Computed values

Crystal  Case  Method  Remark  Result
neutral complex [Si(C6H5O3)(OH)3] in water  tetrahedral, singlet, ligand bound by 1 phenolic O; ligand, in any protonation state: maltolate  B3LYP-D4/C-PCM with no outer waters  -  highest vibrational wavenumber in the harmonic approximation 3824 1/cm
the gas-phase reaction NiCl2(NHMe2) → NiCl2 + HNMe2  -  PBE0-D3(BJ)  this method missed its lab check  bond-breaking enthalpy at 298 K 137.3 kJ/mol; ΔrS(298 K, 1 bar) 141 J/(mol K)